Calculated properties

Task: estimate the PET-OMat-S (machine-learned potential) result for tetragonal Bi2MgSn (space group P4/mmm).
Answer: V/N 28.6 Å^3/atom

Task: estimate the HSE06 result for monoclinic Ga2O7Si2 (space group C2/m) (-2.4% [001] uniaxial strain).
Answer: calculated energy band gap 5.67 eV

Q: What does rMS-RPBEl give for orthorhombic CSe2 (space group Pbcn) (remark: doubtful)?
A: The average electron effective mass is 1.46 m₀.

Q: What does r2SCAN+D3(BJ) give for rhombohedral Hf3S2SeTe3 (space group R3) (remark: doubtful)?
A: The absorption edge at α = 10 μm⁻¹ is 1.317 eV.